Calculated properties

Calculations on an O atom (in Cl2H2O2W; bonded to H and W; accepting an H bond from O; one of 2 alike) of the adsorbed product of the step O-WCl3(OH)* + H2O → O-WCl2(OH)2* + HCl (earlier: WCl5 binds at O-H and loses Cl as HCl, then H2O replaces the grafted group's Cl with OH, releasing HCl) on hydroxylated α-cristobalite SiO2(101) (single silanols, 4.9 OH/nm²) (at a coverage of 0.61/nm²) with HSE06 ΔSCF on r2SCAN+rVV10 geometries (remark: its lab check passed, but had no case like this; the product may have lower forms) yield an O 1s binding energy (referenced to the vacuum level of the adsorbate-free surface, calibrated to one measured line) of 537.88 eV and an O 1s binding energy shift relative to the substrate peak of -0.08 eV.
Calculations on a surface O atom (bonded to H and Hf, and to Hf of the adsorbate; donating an H bond to O; 0.9 Å below the adsorbate-free surface's top heavy atom) beside the adsorbed product of the step O-H* + O-Hf(NEtMe)3* → (O)2Hf(NEtMe)2* + HNEtMe (earlier: Hf(NEtMe)4 binds at O-H and loses NEtMe as HNEtMe) on amorphous HfO2 with 6.7 OH per nm² (coverage 0.84 per nm²) with HSE06 ΔSCF on r2SCAN+rVV10 geometries (remark: its lab check passed, but had no case like this; one small patch, and a learned potential made the glass; the product may have lower forms) yield an O 1s binding energy (referenced to the vacuum level of the adsorbate-free surface, calibrated to one measured line) of 536.26 eV and an O 1s binding energy shift relative to the substrate peak of 1.91 eV.